First-principles data

Within r2SCAN with HSE06 band edges, Hᵢ in Ag6 O8 Se1 Si1 (I4₁/amd, #141) (in equilibrium with the phases into which the crystal would decompose) (remark: further charges may be stable) is found to have a defect formation energy of the +1 charge state for E_F at the valence band edge of 0.46 eV.